Simulation summary

Q: What does r²SCAN+SOC give for a (11-20)-oriented Ba2ZnAl surface (No. 160) (slab thickness = 8.9 Å)?
A: The γ_surf is 0.5 J/m2.

Q: What does EAM (force field) give for a (001)-oriented Pd2AuCu2 surface (No. 12) (slab thickness = 8.6 Å)?
A: The γ_surf is 1.8 J/m2.